Task: estimate the harmonic phonons in HSE06 (as a correction to r2SCAN's) result for MgTeO4 (P2/c).
Answer: average vibrational frequency calculated with the HSE06 hybrid functional 425 cm-1, HSE06 zero-point energy 79.1 meV/atom, lowest phonon frequency at cell-doubling wavevectors (HSE06, negative if imaginary) 92 cm-1, maximum phonon frequency (HSE06) 868 cm-1, 1D u$_{rms}$ (O, 0 K, HSE06) 0.052 angstrom and average force constant of oxygen (HSE06) 270 N/m